Simulation summary

NbNiTeSe (#53) was studied in r2SCAN+rVV10, where its E_f equals -0.61 eV per atom.

Within r2SCAN+rVV10, C15H30O4 (P1) is found to have an E_f of -0.32 eV per atom.

Within r2SCAN+rVV10, CdS (Pmmn) is found to have an E_f of -0.69 eV per atom. When CdS (greenockite, P63mc) is measured, the formation enthalpy is -161.9 kJ/mol (298.15 K).

Within r2SCAN, WFe2Pt3 (#123) is found to have an E_f of -0.30 eV per atom.

Within r2SCAN, Ni2Pd (#227) is found to have an E_f of 0.07 eV per atom.

Within r2SCAN, TiRuRhIn (#216) is found to have an E_f of -0.67 eV per atom.

Within r2SCAN, Bi2AmO4At (#123) is found to have an E_f of -1.85 eV per atom.

Zr5GaBi3 (#193) was studied in r2SCAN, where its E_f equals -0.59 eV per atom.

Within r2SCAN+U, LiV(HPO4)2 (P21212) is found to have an E_f of -2.27 eV per atom.

Within r2SCAN, Yb2PdGe6 (#64) is found to have an E_f of -0.53 eV per atom.

Within r2SCAN, Sc2SbO (#59) is found to have an E_f of -2.17 eV per atom.

CeMoF6 (#149) was studied in r2SCAN+U, where its E_f equals -3.56 eV per atom.